First-principles data

IrLaGe$_2$Si (I4mm, No. 107)
functional: r2SCAN
crystal density: 8.656 g/cm^3
average nearest-neighbor distance: 2.560 Å
lattice parameter a: 4.413 Å
length of lattice vector c: 9.938 Å
average distance from the Ir site to its 5 nearest neighbors: 2.441 Å

ordered CuBS$_{0.5}$TeSe$_{0.5}$ (C2, No. 5)
functional: HSE06
remark: doubtful: it includes the strain energy of another functional's geometry
excess enthalpy over a mechanical mixture of C2 Cu$_2$B$_2$SSe$_3$ and C2 Cu$_2$B$_2$STe$_3$: 16.73 meV/atom

HgNi$_2$FeN (P4/mmm, No. 123), constrained to the FeNi$_2$ZnN lattice
functional: r2SCAN
density of states N(E) averaged over approximately E$_F$ ± 0.2 eV: 0.405 states/eV per atom
spin polarisation of the electronic states near the Fermi level: -19.50 %
largest atomic spin magnetic moment: 2.396 μ_B

CuZr$_2$P (Amm2, No. 38)
functional: HSE06
calculated electronic band gap: 0.00 eV

Cu$_2$LaSi$_3$ (P6/mmm, No. 191)
functional: HSE06
formation energy per atom: -0.30 eV per atom

ZnNiRhZr (F$\bar{4}$3m, No. 216)
functional: r2SCAN+rVV10
cell volume per atom: 14.6 Å³ per atom

In$_2$ZrY$_2$ (Immm, No. 71)
functional: PBEsol
cell volume per atom: 26.3 Å³ per atom

Bi$_3$GaZr$_2$ (P$\bar{4}$m2, No. 115)
functional: HSE06
formation energy per atom: -0.42 eV per atom